| formula | space group | system | theory | WF [eV] | experiment |
|---|---|---|---|---|---|
| Sc2Ni2Pb intermetallic | Cmmm | (111) face, spin-restricted | DFT-r2SCAN | 3.76 | - |
| Co4Ga3Sn intermetallic | R-3m | (01-18) face | DFT-r2SCAN | 4.64 | - |
| ordered Mn3Ge0.5Si0.5 | P4/mmm | (113) face | DFT-r2SCAN | 4.36 | - |
| α-Ta2C | P-3m1 | (01-12) surface | DFT-r2SCAN | 3.71 | - |
| La2CuAu2 intermetallic | C2/m | (31-3) face | DFT-r2SCAN | 3.00 | - |
| Mn3Sn intermetallic | Fm-3m | (331) face | DFT-r2SCAN | 4.11 | - |
| YNi3ZnB (yttrium nickel zinc boride) | P6/mmm | (11-22) face, spin-restricted | DFT-r2SCAN | 4.04 | - |
| Hf2Ni intermetallic | I4/mcm | (301) face, spin-restricted | DFT-r2SCAN | 3.76 | - |
| Fe3Pt2 intermetallic | I4/mmm | (101) face | DFT-r2SCAN | 4.29 | - |
| La3Pd2Ge2 (lanthanum palladium germanide) | Immm | (001) face | DFT-r2SCAN | 2.52 | - |
| W4MoO12 (tungsten molybdenum oxide) | C2/m | (10-1) face | DFT-r2SCAN | 5.15 | - |
| PtIn | C2/m | (010) surface | DFT-r2SCAN | 4.60 | - |
| Ti2Pd2Cu intermetallic | Cmcm | (110) face | DFT-r2SCAN | 3.98 | - |
| Ni2RhP | Cmcm | (130) surface, no spin | DFT-r2SCAN | 4.99 | - |
| FeGe (iron germanide) | C2/m | (311) face | DFT-r2SCAN | 4.41 | - |
| Ti2Ge (titanium germanide) | I4/mcm | (312) face | DFT-r2SCAN | 3.96 | - |
| AcPt4Hg intermetallic | F-43m | (100) face | DFT-r2SCAN | 3.30 | - |
| Fe2Si (iron silicide) | P-3m1 | (10-10) face | DFT-r2SCAN | 4.54 | - |
| Hf5Te4 | I4/m | (110) surface | DFT-r2SCAN | 3.47 | - |
| Fe13Ge2 | P-1 | (11-2) surface | DFT-PBEsol | 4.91 | - |
| Mg2Zn3Sn6 intermetallic | Cmcm | (130) face | DFT-r2SCAN | 4.23 | - |
| Ta4N5 | I4/m | (130) surface | DFT-r2SCAN | 3.14 | - |
| Ti2Cu3 intermetallic | I4/mmm | (105) face | DFT-r2SCAN | 4.19 | - |
| half-Heusler PtSbY | - | (100) face | DFT-r2SCAN | 3.75 | - |
| Th2Ni2Pd intermetallic | P4/mbm | (201) face, spin-restricted | DFT-r2SCAN | 3.13 | - |
| FePd4 intermetallic | I4/m | (231) face | DFT-r2SCAN | 4.71 | - |
| CrB-type BTa | - | (010) face, alt. termination | DFT-PBEsol | 4.31 | BTa (Cmcm): work function 2.9 eV |
| GdHg3 intermetallic | P63/mmc | (11-20) face | DFT-r2SCAN | 4.04 | - |
| Ti5Sn3O (titanium tin oxide) | P63/mcm | (11-22) face | DFT-r2SCAN | 4.01 | - |
| Fe3Ir8 intermetallic | C2/m | (113) face | DFT-r2SCAN | 5.22 | - |
| CaNi4In6 intermetallic | I-42m | (100) face, spin-restricted | DFT-r2SCAN | 3.99 | - |
| MgAgBi | F-43m | (100) surface | r2SCAN+rVV10 | 4.13 | - |